- Cd2 Mg1 S2 Te2 Zn1 (P1): PW91 (remark: doubtful: it includes the strain energy of another functional's geometry) energy of mixing from MgCd2ZnTe4 and MgCd2ZnS4 in the I-4 structure 24.85 meV/atom